Q: What does r2SCAN+rVV10 give for the band of the umbrella of CH3 bonded to Ga (2 modes per cell) at the reacting site after the step O-SiMe3* + GaMe3 → O-GaMe2* + SiMe4 (earlier: SiMe3(NMe2) binds at O-H and loses NMe2 as HNMe2) on alpha-cristobalite SiO2 (101) surface carrying 4.9 × 10¹⁴ single silanols/cm² (1.6 nm² cell) (remark: such values missed their lab check in r2SCAN+rVV10; the product may have lower forms)?
A: The intensity-weighted ⟨ν̃_harm⟩ is 1228 cm^-1 and the harmonic frequency with H replaced by D is 957 cm^-1.